Calculated properties

crystal; space group; case; theory; remark; log10 of the solubility in P atoms per host atom (100 °C); log10 of the solubility in P atoms per host atom (400 °C); log10 of the solubility in P atoms per host atom (800 °C)
CoAl; Pm-3m; interstitial P, under 1 bar of P2, if no compound forms; RPBE on rescaled r2SCAN geometries; "not checked against measurements; run without spin, though r2SCAN would give the crystal moments; the small cell strains the interstitial, raising its energy"; -66.3; -38.6; -25.7
Ti; P63/mmc; interstitial P, under 1 bar of P2, if no compound forms; PBEsol on rescaled r2SCAN geometries; "not checked against measurements; beyond the dilute limit, so only a formal value"; 23.2; 10.7; 4.9
Ni₃Si; Pm-3m; phosphorus interstitial defect (Pᵢ), p(PH₃) = p(H₂) = 1 bar, assuming no compound formation; RPBE on rescaled r2SCAN geometries; "not checked against measurements; the small cell strains the interstitial, raising its energy"; -33.3; -17.9; -10.7